First-principles data

[r2SCAN+rVV10] Ba3Pd2Sb4 (space group C2/m): compression modulus = 51 GPa
[DFT-r2SCAN] Tl2GaF8 (space group C2/m): unscreened plasma frequency = 2.27 eV, rms Fermi velocity ⟨v_F²⟩^(1/2) = 4.95 ×10⁵ m/s, interconnect figure of merit ρλ = 49.6 ×10⁻¹⁶ Ω m², ħω_p,min = 1.54 eV, maximum Drude plasma frequency = 3.19 eV, ρλ product along the best axis = 25.9 ×10⁻¹⁶ Ω m²
[DFT-r2SCAN] Ca8Au2N3 (space group C2/m) (remark: metallic, and in good metals electrons carry most of the heat): Pugh's ratio B/G = 3.27, longitudinal sound velocity = 4.07 km s⁻¹, speed of sound (transverse waves) = 1.90 km s⁻¹, Debye-averaged speed of sound = 2.14 km s⁻¹, Debye temp. = 220 K, minimum lattice thermal conductivity = 0.52 W/(m K)
[DFT-r2SCAN] YIrB (space group P-6m2): R(450 nm) = 40 %, R(550 nm) = 44 %, R(633 nm) = 39 %, R(650 nm) = 40 %
[DFT-r2SCAN] Sr2MgIr3As4 (space group P-4m2): unscreened Drude ħω_p = 4.09 eV, minimum unscreened plasma energy over polarizations = 2.95 eV, lowest bulk plasmon energy = 16.76 eV, plasmonic quality factor −ε_1/ε_2 at 633 nm = 0.34, solar absorptivity of the opaque material = 45 %, luminous transmittance of a 10 nm thick film = 50 %
[r2SCAN+U] TiNb3O2Cl7 (space group C2/c): electron effective mass at 11° from [101] = 3.8 m_e, electron effective mass m_e* along the b direction = 8.2 m_e, electron effective mass at 11° from [10−1] = 19 m_e
[DFT-r2SCAN] Y2ScZr3N6 (space group C2/m): elastic constant C11 = 432 GPa, elastic constant C12 = 111 GPa, elastic constant C13 = 121 GPa, elastic constant C22 = 430 GPa, elastic constant C23 = 122 GPa, elastic constant C33 = 419 GPa
[r2SCAN shifted to the HSE06 gap] La2Cr3O12 (space group Fddd): n (E ∥ a, λ = 589 nm) = 2.21, refractive index n_b at 589 nm = 2.10, real part of the refractive index for E ∥ c at 589 nm = 2.09
[DFT-r2SCAN] Ni7Ga3 (space group C2/m): average volume of nickel atoms by Bader partitioning = 11.3 Å³, average volume of gallium atoms by Bader partitioning = 11.2 Å³
[r2SCAN shifted to the HSE06 gap] MnSe (space group Amm2): n (E ∥ a, λ = 589 nm) = 2.88, refractive index n_b at 589 nm = 2.80, real part of the refractive index for E ∥ c at 589 nm = 2.77; vs experiment: MnSe (Fm-3m): refractive index = 3.12 (at 589 nm), refractive index = 2.83 (extrapolated to infinite wavelength)
[DFT-r2SCAN] NpSiH (space group Cmcm): mean imaginary dielectric constant ε₂ due to interband transitions at wavelengths of 800 to 2500 nm = 28
[DFT-r2SCAN] PrP5 (space group P21/m): modulus of elasticity in shear = 36.6 GPa, modulus of elasticity = 92.3 GPa, Poisson's ratio ν = 0.26, volumetric mass density = 3.73 g/cc, bulk modulus = 58.9 GPa, elastic anisotropy (universal index) = 0.83
[DFT-r2SCAN] CaRhZn (space group Imma): imaginary part of the dielectric constant due to interband transitions at 0.5 eV = 61, imaginary part of the dielectric constant due to interband transitions at 0.75 eV = 52, imaginary part of the dielectric constant due to interband transitions at 1 eV = 37, imaginary part of the dielectric constant due to interband transitions at 1.25 eV = 29, imaginary part of the dielectric constant due to interband transitions at 1.5 eV = 24, imaginary part of the dielectric constant due to interband transitions at 2 eV = 16
[DFT-r2SCAN] K2Li2ThS4 (space group C2/m): effective mass of holes at 6° to the a-axis = 1.6 m_e, hole mass along the b-axis = 3.5 m_e, hole eff. mass (6° from ab-plane normal) = 7.4 m_e
[DFT-HSE06] Cs8ZrMo6O24 (space group C2/m): computed E_g^dir = 5.47 eV, computed SOC-corrected band gap = 5.46 eV
[DFT-HSE06] KEu2I5 (space group P21/c): computed E_g^dir = 3.48 eV, computed SOC-corrected band gap = 3.16 eV